Calculated properties

monoclinic CaAlSiN3 (P21), (100) face, slab thickness = 9.8 Å | N12-SX | electron affinity 1.03 eV
HMnCl3 (P-1), sheet, 1 layer | PBEsol+DMFT (remark: not the ground state) | largest lasting magnetic moment of any d shell in the paramagnetic regime 4.869 μ_B | maximum equal-time d-shell moment 4.882 μ_B
ZrMoSi (Pnma) | OFR2 (remark: doubtful: it includes the strain energy of another functional's geometry) | formation enthalpy -0.73 eV/atom
tetragonal RuRh2Pt (I-4m2) | PET-OMAD-S (machine-learned potential) | bulk modulus B0 300 GPa